Computed values

DFT-LDA predicts that layered hexagonal (held flat) GaN with Mg on 8.33% of the cation sites and Ti on 8.33% of the cation sites (clamped to the wurtzite phase's (0001) plane at -2% biaxial strain, one quasi-random Ga40Mg4Ti4N48 cell) (remark: not checked against measurements) has a unit-cell edge length a of 3.115 Å and a cell parameter c of 5.091 Å.
DFT-LDA gives layered hexagonal (held flat) AlN with Ca on 16.7% of the cation sites and Hf on 16.7% of the cation sites (clamped to the wurtzite phase's (0001) plane at +2% biaxial strain, one quasi-random Al32Ca8Hf8N48 cell) (remark: not checked against measurements) a unit-cell edge length a of 3.343 Å and a cell parameter c of 4.469 Å.
DFT (PBEsol) predicts that SrZrO3 perovskite with 1 Zn on Zr sites and 1 oxygen vacancy per 8 f.u. (lowest arrangement found, stress-free, space group P1, pseudocubic axes a ≤ b ≤ c) (remark: not checked against measurements) has a unit-cell edge length a of 4.076 Å, a b of 4.077 Å, a unit-cell edge length c of 4.082 Å, a volume per formula unit of 67.84 Å3, an average inter-octahedral bond angle at the shared anions of 155.6 ° and a largest deviation of α, β or γ from 90° of 0.4 °.
r2SCAN meta-GGA predicts that VSi2 (vanadium silicide) (P6222) (C40 structure) has a lattice parameter along the a axis of 4.531 Å and a cell parameter along the c axis of 6.324 Å. Experimentally, VSi2 (P6222) has a = 4.6, c = 6.4 Å (hexagonal).
DFT (PBEsol) predicts that Fe-doped wurtzite AlN with Fe on 25% of cation sites (stress-free, one quasi-random Al36Fe12N48 cell) (remark: not checked against measurements; an electronic state is unsure) has a unit-cell edge length a of 3.127 Å and a cell parameter c of 5.004 Å.
DFT (PBEsol) gives perovskite BaZrO3 with 1 Zr replaced by Ge in a supercell of 8 formula units (stress-free, space group C2/m, pseudocubic axes a ≤ b ≤ c) (remark: not checked against measurements; its symmetry isn't settled) a unit-cell edge length a of 4.140 Å, a b of 4.148 Å, a unit-cell edge length c of 4.148 Å, a volume per formula unit of 71.24 Å3, an average inter-octahedral bond angle at the shared anions of 173.7 ° and a largest deviation of α, β or γ from 90° of 0.1 °.
DFT (PBEsol) gives polar Pca2₁ Hf0.5Zr0.5O2 with cation-site fractions of 3.12% Ba and 6.25% Ta (stress-free, one quasi-random Zr15Hf14Ta2BaO64 cell) (remark: not checked against measurements) a unit-cell edge length a of 5.260 Å, a lattice parameter b of 5.052 Å and a cell parameter c of 5.076 Å.
DFT (PBEsol) gives Zn/Hf co-substituted GaN in the layered hexagonal phase, kept flat, with cation-site fractions of 16.7% and 16.7%, respectively (clamped to the wurtzite phase's (0001) plane at +2% biaxial strain, one quasi-random Ga32Zn8Hf8N48 cell) (remark: not checked against measurements) a unit-cell edge length a of 3.326 Å and a cell parameter c of 4.831 Å.
DFT-LDA predicts that (Sb, Li) co-doped rutile TiO2 with 3 Sb and 1 Li on Ti sites in 16 formula units (lowest arrangement found, stress-free, space group C2, the ideal rutile cell's axes a ≤ b) (remark: not checked against measurements; the rutile cell can't hold a distortion that may lower it) has a unit-cell edge length a of 4.580 Å, a b of 4.583 Å, a unit-cell edge length c of 2.960 Å, a volume per formula unit of 31.06 Å3 and a largest deviation of α, β or γ from 90° of 0.4 °.
DFT-LDA predicts that layered hexagonal ZnO, held flat, with Sn substituted on 2.08% of cation sites and 2.08% of cation sites left vacant for charge compensation (stress-free, one quasi-random Zn46SnO48 cell) (remark: not checked against measurements) has a unit-cell edge length a of 3.370 Å and a cell parameter c of 4.449 Å.
DFT-LDA predicts that planar-constrained hexagonal h-ZnO with 25% of the cations replaced by Mn (stress-free, one quasi-random Zn36Mn12O48 cell) (remark: not checked against measurements) has a unit-cell edge length a of 3.420 Å and a cell parameter c of 4.391 Å.
DFT-LDA gives h-BN-like bulk AlN (layers kept flat) with 18.8% of the cations replaced by Be and 6.25% of the N atoms removed for charge compensation (stress-free, one quasi-random Al39Be9N45 cell) (remark: not checked against measurements) a unit-cell edge length a of 3.251 Å and a cell parameter c of 4.042 Å.
r2SCAN meta-GGA gives polar orthorhombic (Pca21) Hf0.5Zr0.5O2 with Eu on 12.5% of the cation sites and compensating vacancies on 3.12% of the O sites (stress-free, one quasi-random Hf14Zr14Eu4O62 cell) (remark: not checked against measurements) a unit-cell edge length a of 5.290 Å, a lattice parameter b of 5.102 Å and a cell parameter c of 5.154 Å.
r2SCAN meta-GGA predicts that Mg/Zr co-doped zinc-blende Al0.75Sc0.25N (8.33% Mg and 8.33% Zr, as fractions of cation sites) (stress-free, one quasi-random Al28Sc12Zr4Mg4N48 cell) (remark: not checked against measurements) has a unit-cell edge length a of 4.576 Å.
r2SCAN meta-GGA gives WC (P-6m2) (WC-type structure, under a constant hydrostatic pressure of 4 GPa) a lattice parameter along the a axis of 2.902 Å and a cell parameter along the c axis of 2.828 Å. Experiment gives WC (P-6m2) at ambient pressure a = 2.903, c = 2.837 Å.
DFT (PBEsol) predicts that layered hexagonal (held flat) ZnO with Al on 4.17% of the cation sites and compensating vacancies on 2.08% of the cation sites (stress-free, one quasi-random Zn45Al2O48 cell) has a unit-cell edge length a of 3.402 Å and a cell parameter c of 4.467 Å.
DFT (PBEsol) predicts that layered hexagonal (held flat) GaN with Mg on 16.7% of the cation sites and Zr on 16.7% of the cation sites (clamped to the wurtzite phase's (0001) plane at -2% biaxial strain, one quasi-random Ga32Mg8Zr8N48 cell) (remark: not checked against measurements) has a unit-cell edge length a of 3.224 Å and a cell parameter c of 5.120 Å.
DFT (PBEsol) predicts that P-substituted zinc blende GaN (2.08% of anion sites) (stress-free, Ga48PN47 cell) (remark: not checked against measurements) has a unit-cell edge length a of 4.517 Å.
DFT-LDA gives the perovskite polymorph of PbTiO3 ((110) film at +2% biaxial strain, space group P1, pseudocubic axes a ≤ b) (remark: not checked against measurements; one mode may be slightly unstable) a unit-cell edge length a of 3.874 Å, a b of 3.980 Å, a unit-cell edge length c of 4.001 Å, a volume per formula unit of 61.65 Å3, an average inter-octahedral bond angle at the shared anions of 166.8 ° and a largest deviation of α, β or γ from 90° of 2.2 °.
DFT (PBEsol) gives rock salt AlN with Mg on 25% of the cation sites and Hf on 25% of the cation sites (stress-free, one quasi-random Al24Mg12Hf12N48 cell) (remark: not checked against measurements) a unit-cell edge length a of 4.274 Å.
DFT-LDA predicts that Li/Si co-doped zinc-blende GaN (12.5% Li and 25% Si, as fractions of cation sites) (stress-free, one quasi-random Ga30Si12Li6N48 cell) (remark: not checked against measurements) has a unit-cell edge length a of 4.371 Å.
r2SCAN+rVV10 gives rock salt Al0.75Sc0.25N with Mg on 4.17% of the cation sites and Hf on 4.17% of the cation sites (stress-free, one quasi-random Al32Sc12Hf2Mg2N48 cell) (remark: not checked against measurements) a unit-cell edge length a of 4.208 Å.
DFT-LDA predicts that SrO:Mg (rock salt, 2 Mg_Sr in 16 f.u.) (one quasi-random cell, stress-free, space group Cm, pseudocubic axes a ≤ b ≤ c) (remark: not checked against measurements) has a unit-cell edge length a of 4.972 Å, a b of 5.008 Å, a unit-cell edge length c of 5.008 Å and a volume per formula unit of 31.17 Å3.
DFT-LDA gives zinc- and germanium-codoped wurtzite GaN, with 12.5% and 12.5% of cation sites occupied, respectively (stress-free, one quasi-random Ga36Zn6Ge6N48 cell) (remark: not checked against measurements) a unit-cell edge length a of 3.155 Å and a cell parameter c of 5.147 Å.
r2SCAN+rVV10 predicts that CaO:Sr (rock salt, 4 Sr_Ca in 16 f.u.) (one quasi-random cell, stress-free, space group Fmm2, pseudocubic axes a ≤ b ≤ c) (remark: not checked against measurements) has a unit-cell edge length a of 4.872 Å, a b of 4.872 Å, a unit-cell edge length c of 4.881 Å, a volume per formula unit of 28.97 Å3 and a largest deviation of α, β or γ from 90° of 0.1 °.
DFT-LDA gives B1-phase Al0.75Sc0.25N with Ca occupying 8.33% and Hf occupying 8.33% of cation sites (stress-free, one quasi-random Al28Sc12Hf4Ca4N48 cell) (remark: not checked against measurements) a unit-cell edge length a of 4.257 Å.
r2SCAN meta-GGA gives Be/Ge co-doped zinc-blende GaN (4.17% Be and 4.17% Ge, as fractions of cation sites) (stress-free, one quasi-random Ga44Be2Ge2N48 cell) (remark: not checked against measurements) a unit-cell edge length a of 4.477 Å.
r2SCAN+rVV10 predicts that a perovskite superlattice with CaTiO3 and CaHfO3 layered parallel to the (111) plane (3 and 1 cation planes in turn, stress-free, space group P21/c, pseudocubic axes a ≤ b ≤ c) (remark: not checked against measurements) has a unit-cell edge length a of 3.845 Å, a b of 3.858 Å, a unit-cell edge length c of 3.858 Å, a volume per formula unit of 57.20 Å3, an average inter-octahedral bond angle at the shared anions of 151.9 ° and a largest deviation of α, β or γ from 90° of 1.2 °.
r2SCAN meta-GGA predicts that B1-phase Al0.67Sc0.33N with Mg occupying 2.08% and Si occupying 2.08% of cation sites (stress-free, one quasi-random Al30Sc16SiMgN48 cell) (remark: not checked against measurements) has a unit-cell edge length a of 4.220 Å.
r2SCAN+rVV10 predicts that (Sr, Zr) co-substituted perovskite BaTiO3 (2 Sr on Ba sites and 2 Zr on Ti sites per 8 formula units) (one quasi-random cell, stress-free, space group Cm, pseudocubic axes a ≤ b ≤ c) (remark: not checked against measurements) has a unit-cell edge length a of 4.015 Å, a b of 4.015 Å, a unit-cell edge length c of 4.094 Å, a volume per formula unit of 65.98 Å3, an average inter-octahedral bond angle at the shared anions of 172.7 ° and a largest deviation of α, β or γ from 90° of 0.2 °.
DFT-LDA gives (Zn, La) co-substituted perovskite BaTiO3 (1 Zn on Ti sites and 2 La on Ba sites per 8 formula units) (lowest arrangement found, stress-free, space group Cm, pseudocubic axes a ≤ b ≤ c) (remark: not checked against measurements) a unit-cell edge length a of 3.916 Å, a b of 3.941 Å, a unit-cell edge length c of 3.941 Å, a volume per formula unit of 60.83 Å3, an average inter-octahedral bond angle at the shared anions of 173.8 ° and a largest deviation of α, β or γ from 90° of 0.3 °.
DFT (PBEsol) predicts that layered hexagonal (held flat) AlN with Mg on 16.7% of the cation sites and Zr on 16.7% of the cation sites (clamped to the wurtzite phase's (0001) plane at +1% biaxial strain, one quasi-random Al32Mg8Zr8N48 cell) (remark: not checked against measurements) has a unit-cell edge length a of 3.283 Å and a cell parameter c of 4.474 Å.